Simulation summary

Calculations on a surface Zr atom (bonded to 6 O, and to Xe of the adsorbate; 1.2 Å below the adsorbate-free surface's top heavy atom) beside reacted XeF2 (split into Xe (on Zr) and 2 × F (on Zr)) on clean monoclinic ZrO2(-111) slab (at a coverage of 0.75/nm²) with HSE06 ΔSCF on r²SCAN+rVV10 geometries (remark: its lab check passed, but had no case like this; other products may be lower; less sure for a transition metal in a compound) yield a core-level Zr 3d5/2 binding-energy shift (relative to the substrate's own line) of 0.13 eV.